Calculated properties

compound & space group & method & formation energy per atom [eV per atom] \\
\hline
SrYPd2Ga2 & P-3m1 & DFT-r2SCAN & -0.81 \\
MnCu3 & Pmmn & DFT-r2SCAN & -0.03 \\